Q: What does r2SCAN+rVV10 give for the reaction GaMe3 → GaMe2* + Me* (dissociative adsorption) on bare (-111) surface of monoclinic HfO2 (1.31 nm² surface cell) (remark: the saddle may be that of another motion; charges from the smooth valence density)?
A: The QTAIM charge on the reacting Hf atom at the transition state is 2.60 e, the QTAIM charge on the reacting O atom at the transition state is -1.29 e, the QTAIM charge on the reacting Ga atom at the transition state is 1.43 e and the QTAIM charge on the reacting C atom at the transition state is -0.40 e.